Simulation summary

Nb2ZrSi2C5 (P3m1, trigonal), substitutional P on the Si site (site 2 of 2), site fraction 1/8
functional: r2SCAN
substitution energy: 1.20 eV

ZnRuTi2 (P4/mmm, tetragonal)
functional: HSEsol
density of states within about 0.4 eV of the Fermi energy: 0.306 states/eV per atom

YAP (AlYO3), substitutional Pd on the Al site, site fraction 1/8
functional: HISS
calculated electronic gap between occupied and empty levels: 3.324 eV
M_tot per cell: 1 μB
maximum site-projected spin moment: 0.645 μB

Cs2TeCl4Br2 (I4/mmm, tetragonal)
functional: r2SCAN+SOC
remark: doubtful: it includes the strain energy of another functional's geometry
heat of formation: -1.47 eV/atom